Calculated properties

* (010) TiMoPt2Ni2 surface (Cm), 4.1 Å thick layer: PBEsol average nearest-neighbor distance 2.457 Å, film thickness measured between the outermost atomic centers 2.761 Å, shortest interatomic distance d_min 2.219 Å
* CaBi2 (Cmcm), (001) surface, 11.3 Å film: PBEsol average nearest-neighbor distance 3.201 Å, film thickness measured between the outermost atomic centers 9.217 Å, shortest interatomic distance d_min 3.015 Å